gaseous Fe(dmbd), name: (2,3-dimethylbutadiene)iron by PBE0-D3(BJ)//ωB97X-D3(BJ) (remark: the triplet is spin-contaminated, so the true gap may differ much) → triplet–quintet electronic energy gap, E(triplet) − E(quintet) 0.53 eV
gaseous Ru(acac)⁻, quintet, anion of: (acetylacetonato)ruthenium by B2GP-PLYP-D3(BJ)//ωB97X-D3(BJ) (remark: the triplet is spin-contaminated, so the true gap may differ much) → triplet–quintet electronic energy gap, E(triplet) − E(quintet) 0.35 eV